Computed values

Calculations on a free-standing (001) film of 6 cation layers cut from polar orthorhombic (Pca21) HfO2 (polar axis c, with 2 HF taken up on each face per 26 Å² cell, faces named by its polarization as cut) with one-shot HSE06 on r²SCAN+rVV10 orbitals and geometries (remark: not checked against measurements) yield an energy of the parent bulk crystal relative to the bulk monoclinic (P21/c) phase of 71.9 meV per cation.

Calculations on the gas-phase reaction BiH2(OtBu) → BiH2 + OtBu with ωB97M(2)//PBE0-D3(BJ) (remark: not checked against measurements) yield a bond-breaking enthalpy at 298 K of 236.8 kJ mol⁻¹.

With transition-state theory on rev-vdW-DF2//r²SCAN+rVV10, we obtain for the reaction P (adatom) + Si (top layer) → P (top layer) + Si (adatom) (an adatom's exchange into the top layer) on biaxially strained (−1.5%) clean Si(001)-(2×1) (cell cross-section 2.29 nm² parallel to the surface) (remark: not checked against measurements) a log10 of k in 1/s for the activated step at a temperature of 400 °C of 6.5, a log10 of k in 1/s for the activated step at a temperature of 600 °C of 8.0, a log10 of k in 1/s for the activated step at a temperature of 800 °C of 9.0 and a log10 of k in 1/s for the activated step at a temperature of 1000 °C of 9.6.

With PBEsol + Boltzmann transport with a constant mean free path, we obtain for Nb2Se3 (space group P21/m) (r2SCAN structure, axes b < a < c) (remark: not checked against measurements) a three-axis-averaged transverse orbital Δρ/ρ(0) at Bℓ = 100 T nm (ℓ the mean free path) of 4.0 %, a three-axis-averaged transverse orbital Δρ/ρ(0) at Bℓ = 1000 T nm (ℓ the mean free path) of 99 %, an ordinary (orbital) longitudinal magnetoresistance averaged over three axes at a field–mean-free-path product of 100 T nm of 2.1 % and an ordinary (orbital) longitudinal magnetoresistance averaged over three axes at a field–mean-free-path product of 1000 T nm of 37 %.